Computed values

At the r²SCAN level, CuThCl (space group P-3m1) shows a width of the hyperbolic energy window of 0.00 eV, a C* value in CIELAB colour space of 10, a lightness L* of 64, a CIELAB a* of -3, a b* value of 9 and a minimum principal-axis plasma energy ħω_p,min of 0.25 eV. According to r2SCAN+rVV10, Na2InSn (space group P-6m2) has a width of the hyperbolic energy window of 0.05 eV, a C* value in CIELAB colour space of 9, a lightness L* of 75, a CIELAB a* of -1, a b* value of -9 and a minimum principal-axis plasma energy ħω_p,min of 1.53 eV. According to r²SCAN, WAlB (space group Cmcm) has a width of the hyperbolic energy window of 0.08 eV, a C* value in CIELAB colour space of 6, a lightness L* of 69, a CIELAB a* of 0.00, a b* value of -6 and a solar absorption efficiency of a flat surface of 52 %. At the r²SCAN level, KBa3Bi4O12 (space group R-3m) shows a width of the hyperbolic energy window of 0.00 eV, a minimum principal-axis plasma energy ħω_p,min of 3.12 eV, a plasmonic FOM (−Re ε/Im ε) at 633 nm of 0.00, a ratio of the two largest principal plasma energies (smaller/larger) of 0.81 and an average interband ε2 from 800 to 2500 nm of 3.5.